Simulation summary

1. Co3PdNi (space group R3m): PBEsol elastic constant C13 130.1 GPa, elastic constant C33 410.1 GPa, elastic constant C44 87.30 GPa, largest spin moment on one atom 1.801 μB, Poisson's ratio (Hill average) 0.299